| Formula | System | Functional | Remark | Result |
|---|---|---|---|---|
| an isolated pair of neutral Lu and Pt atoms | lowest electronic state found, spin-unrestricted | scalar-relativistic r2SCAN | spin-contaminated, so the true ground state's may differ | twice the total spin projection (2S_z) at 0.6 Å 1 |
| an isolated pair of neutral N and Ne atoms | lowest electronic state found, spin-unrestricted | scalar-relativistic LDA | unlike r2SCAN's | twice the total spin projection (2S_z) at 1.5 Å 1 |
| an isolated pair of neutral Fe and Sr atoms | lowest electronic state found, spin-unrestricted | scalar-relativistic MP2 | unlike r2SCAN's | twice the total spin projection (2S_z) at 0.45 Å 2; twice the total spin projection (2S_z) at 0.5 Å 0.00; twice the total spin projection (2S_z) at 2.2 Å 0.00 |
| an isolated pair of neutral Cu and Ba atoms | lowest electronic state found, spin-unrestricted | scalar-relativistic Hartree-Fock | unlike r2SCAN's | twice the total spin projection (2S_z) at 1.6 Å 3 |
| isolated system of one neutral potassium atom and one neutral germanium atom | lowest electronic state found, spin-unrestricted | scalar-relativistic r2SCAN | - | twice the total spin projection (2S_z) at 1.8 Å 1; twice the total spin projection (2S_z) at 2 Å 1; twice the total spin projection (2S_z) at 2.2 Å 3; twice the total spin projection (2S_z) at 2.4 Å 3; twice the total spin projection (2S_z) at 2.6 Å 3 |
| an isolated pair of neutral Mn and Ta atoms | lowest electronic state found, spin-unrestricted | scalar-relativistic r2SCAN | - | twice the total spin projection (2S_z) at 0.7 Å 2; twice the total spin projection (2S_z) at 0.8 Å 0.00; twice the total spin projection (2S_z) at 0.9 Å 0.00; twice the total spin projection (2S_z) at 1 Å 0.00; twice the total spin projection (2S_z) at 1.1 Å 0.00; twice the total spin projection (2S_z) at 1.3 Å 0.00 |
| isolated system of one neutral zinc atom and one neutral tungsten atom | lowest electronic state found, spin-unrestricted | scalar-relativistic MP2 | less sure, as one determinant describes the pair poorly; unlike r2SCAN's | twice the total spin projection (2S_z) at 1.6 Å 6 |
| isolated system of one neutral iron atom and one neutral antimony atom | lowest electronic state found, spin-unrestricted | scalar-relativistic ωB97M-V | unlike r2SCAN's | twice the total spin projection (2S_z) at 0.6 Å 1; twice the total spin projection (2S_z) at 1 Å 1; twice the total spin projection (2S_z) at 1.2 Å 3; twice the total spin projection (2S_z) at 1.8 Å 1; twice the total spin projection (2S_z) at 2 Å 3; twice the total spin projection (2S_z) at 2.2 Å 1 |